First-principles data

At the ωB97M-V//ωB97X-D3(BJ) level, the reaction AsO2I(g) + e⁻ → AsO2⁺(g) + I(g) + 2e⁻ (remark: not checked against measurements) shows a 0 K thermochemical limit for the reaction of 11.89 eV. At the ωB97M-V//ωB97X-D3(BJ) level, electron-impact dissociative attachment of AuCl2 gas forming AuCl and Cl⁻ (remark: not checked against measurements) shows a 0 K thermochemical limit for the reaction of -1.23 eV.